| compound | space group | case | functional | workfunction [eV] |
|---|---|---|---|---|
| In4Pd17Se4 | I4/m | (110) facet | r2SCAN meta-GGA | 4.8 |